Calculated properties

We ran r2SCAN+rVV10 and r2SCAN on HfZrSeS$_{5}$ in Pm and found that its strongest infrared line is 239 cm-1, its strongest infrared line's intensity is 593 km/mol, its total infrared intensity is 1856 km/mol and its highest polar longitudinal frequency is 531 cm-1.